Simulation summary

r²SCAN run on (101)-oriented NdNiSb2 surface (space group P4/nmm), treated as non-magnetic finished: specific surface energy = 0.8 J/m^2
r²SCAN run on Ca2F2MgSi (space group P6_3/mmc) finished: computed bandgap = 0.9 eV